Simulation summary

Crystal; System; Functional; Remark; Onset of the O K-edge absorption (where the cross-section reaches 0.25 Mb) [eV]; Centroid of the O K-edge absorption (over 528 to 548 eV) [eV]; Peak energy of the O K-edge absorption (1st of 4 peaks) [eV]; Peak energy of the O K-edge absorption (2nd of 4 peaks) [eV]; Peak energy of the O K-edge absorption (3rd of 4 peaks) [eV]; Peak energy of the O K-edge absorption (4th of 4 peaks) [eV]
non-crystalline InGaZnO4 formed by cooling at 270 kelvin per picosecond; O atom (neighbours Ga at 1.87 Å (which has 4 O), Zn at 1.99 Å (5 O), Zn at 2.03 Å (4 O), In at 2.29 Å (5 O)), defect-free cell from quench 8, reconstructed into a lower-energy geometry, 1 eV spectral smearing, energy scale anchored to the experimental peak of ZnO; r2SCAN with a full core hole; "such values missed their lab check; a learned potential made the glass"; 532.15; 538.38; 533.4; 536.1; 537.8; 544.2